{"compound": "VBa2NaO5", "space_group": "Pnma, orthorhombic", "method": "r²SCAN", "ρ_calc [g cm⁻³]": 4.83, "formation energy ΔEcp relative to the most competing phases [meV per atom]": 16, "cohesion energy [eV/atom]": 5.48}
{"compound": "Nb2Ti3Ge3", "space_group": "P63/mcm, hexagonal", "method": "r²SCAN", "ρ_calc [g cm⁻³]": 6.78, "formation energy ΔEcp relative to the most competing phases [meV per atom]": 31, "cohesion energy [eV/atom]": 5.46, "DOS at EF [per eV per atom]": 0.65}
{"compound": "SrCoN", "space_group": "Cmcm", "method": "r²SCAN+rVV10", "ρ_calc [g cm⁻³]": 5.07, "formation energy ΔEcp relative to the most competing phases [meV per atom]": 6, "cohesion energy [eV/atom]": 4.52}
{"compound": "BaPtIn", "space_group": "P4/nmm", "method": "r²SCAN", "ρ_calc [g cm⁻³]": 8.85, "formation energy ΔEcp relative to the most competing phases [meV per atom]": 58, "cohesion energy [eV/atom]": 4.13, "DOS at EF [per eV per atom]": 0.47}